First-principles data

Q: What does r2SCAN+rVV10 give for SiMe3(NMe2) adsorbed on Si(100)-(2×1), with one Br on each dimer atom (molecular adsorption, coverage 0.85 nm⁻²)?
A: The shortest nonbonded distance from adsorbate N to surface Br is 3.02 Å.